Within ωB97X-D3(BJ), gaseous MoO2(NH2)2⁺ (doublet, cation of: diamidodioxomolybdenum) is found to have a O-Mo-O angle of 113 degrees.